Calculated properties

Q: What does RPBE//rev-vdW-DF2 give for MoF₆ adsorbed on Al-precovered Mo(110) with 14.3 Al atoms per nm² (in-plane cell area 1.12 nm²) (remark: the same calculation in rev-vdW-DF2 missed its lab check on clean surfaces; an adsorbed state may be short-lived)?
A: The adsorption energy E_ads (negative = bound) is -2.51 eV and the coverage-induced change in adsorption energy from the clean surface (positive if weaker) is -1.05 eV.

Q: What does rev-vdW-DF2 give for PF₃-precovered Ru(0001) (2.9 PF₃ per nm²) with adsorbed HCOOH (in-plane cell area 1.02 nm²) (remark: this method missed its lab check on clean surfaces)?
A: The adsorption energy E_ads (negative = bound) is -0.95 eV and the coverage-induced change in adsorption energy from the clean surface (positive if weaker) is -0.11 eV.

Q: What does RPBE//rev-vdW-DF2 give for Ni(CH₂CHCH₂)₂ adsorbed on the N(CH₃)₂-precovered Si-terminated NiSi₂(111) surface (2.6 N(CH₃)₂/nm²) (in-plane cell area 1.15 nm²) (remark: the same calculation in rev-vdW-DF2 missed its lab check on clean surfaces)?
A: The adsorption energy E_ads (negative = bound) is 0.15 eV and the coverage-induced change in adsorption energy from the clean surface (positive if weaker) is 1.67 eV.

Task: estimate the RPBE//rev-vdW-DF2 result for SiH₃N(CH₃)₂ adsorbed on the mixed cobalt/silicon-terminated (100) face of CoSi already covered with 4.3 PF₃ species per square nanometer (in-plane cell area 1.17 nm²) (remark: the same calculation in rev-vdW-DF2 missed its lab check on clean surfaces; an adsorbed state may be short-lived).
Answer: adsorption energy E_ads (negative = bound) 0.06 eV

Q: What does rev-vdW-DF2//r2SCAN+rVV10 give for Si(OEt)4 adsorbed on a free monolayer of MoS2, with one top S in 16 missing (molecular adsorption, coverage 0.72 nm⁻²) (remark: not checked against measurements)?
A: The adsorption energy (negative if bound) is -0.74 eV.

Task: estimate the ωB97M-V//r2SCAN+rVV10 result for SOCl2 adsorbed on bare monoclinic HfO2(-111) (coverage 0.76 per nm², intact) (remark: not checked against measurements; partly dissociated, with a bond stretched by over 18%; at best metastable, as a reacted form is lower in r2SCAN+rVV10).
Answer: adsorption energy (negative if bound) -2.12 eV

Task: estimate the optB88-vdW//rev-vdW-DF2 result for Al(N(CH3)2)2(EtCp) adsorbed on Al-terminated NiAl(100) (remark: the same calculation in rev-vdW-DF2 missed its lab check; an adsorbate's ring lies on the surface, and has nearly left its metal; some starts fell apart, so it may be short-lived).
Answer: adsorption energy E_ads (negative = bound) -4.38 eV and E_form using solid Al and CH₄, NH₃ and H₂ gases as references 5.61 eV

Task: estimate the ωB97M-V//r2SCAN+rVV10 result for EtSH adsorbed on chlorinated α-Al2O3(0001), with 5.1 terminal Cl and 5.1 bridging OH per nm² (molecular adsorption, coverage 0.73 nm⁻²) (remark: not checked against measurements).
Answer: adsorption energy (negative if bound) -0.61 eV

Task: estimate the rev-vdW-DF2 result for CO-precovered Rh(211) (9.4 CO per nm²) with adsorbed CO₂ (in-plane cell area 1.07 nm²) (remark: this method missed its lab check on clean surfaces).
Answer: adsorption energy E_ads (negative = bound) -0.19 eV

Q: What does RPBE-D3//r2SCAN+rVV10 give for EtSH adsorbed on graphite(0001) (molecular adsorption, coverage 0.77 nm⁻²) (remark: not checked against measurements)?
A: The adsorption energy (negative if bound) is -0.37 eV.

Task: estimate the rev-vdW-DF2 result for SiH3Cl adsorbed on Ni-terminated δ-Ni2Si(100) (axes b < a < c) precovered with 2.9 PF3 per nm² (1.05 nm² cell) (remark: this method missed its lab check on clean surfaces; an adsorbed state may be short-lived; it may split as it lands).
Answer: adsorption energy E_ads (negative = bound) -1.61 eV and coverage-induced change in adsorption energy from the clean surface (positive if weaker) 0.23 eV

Q: What does optB88-vdW//rev-vdW-DF2 give for AlH2(dmap) adsorbed on Al-terminated Ni2Al3(10-11) (dmap: 1-dimethylamino-2-propoxide) (remark: the same calculation in rev-vdW-DF2 missed its lab check)?
A: The adsorption energy E_ads (negative = bound) is -2.54 eV and the ΔE_form, energy zero set by solid Al and CH₄, H₂O, NH₃ and H₂ gases is 0.91 eV.